Calculated properties

reaction IrCp(CO)2* + O* → Ir(CO)2* + cyclo[CH(O)CHCHCHCH]* on Ir(100) / rev-vdW-DF2 (remark: this method missed its lab check; an adsorbate's ring lies on the surface, and has nearly left its metal; a much lower path may exist) / transition-state energy relative to the separately adsorbed reactants: 1.62 eV
reaction Rh(acac)(cod)* + H* → Rh(cod)* + Hacac* on Rh(100), Hacac: acetylacetone (enol), acac: acetylacetonate, cod: 1,5-cyclooctadiene / RPBE//rev-vdW-DF2 (remark: the saddle is only one stage's, and another may be higher; DFT didn't follow the whole path) / transition-state energy relative to the separately adsorbed reactants: 0.90 eV
reaction Ru(MeCp)2* + H* → Ru(MeCp)* + MeCpH* on Ru(0001) precovered with 10.1 H per nm², 1.59 nm² cell, MeCpH: 1-methylcyclopentadiene / r2SCAN+rVV10//rev-vdW-DF2 (remark: the same calculation in rev-vdW-DF2 missed its lab check on clean surfaces' barriers; the search may have missed a lower arrangement of the layer; the path may rise further; only an estimate, as no saddle converged) / transition-state energy relative to the separately adsorbed reactants: 1.19 eV
the reaction Mo(CH2CHCH2)Cp(CO)2* + O* → Mo(CH2CHCH2)(CO)2* + cyclo[CH(O)CHCHCHCH]* on Mo(110) precovered with 9.1 O per nm², 1.75 nm² cell / r2SCAN+rVV10//rev-vdW-DF2 (remark: the same calculation in rev-vdW-DF2 missed its lab check on clean surfaces' barriers; the layer rearranges into a higher form than its reference, and a lower one may exist; the barrier may be too low, as DFT didn't follow the whole path; only an estimate, as no saddle converged) / transition-state energy relative to the separately adsorbed reactants: 4.07 eV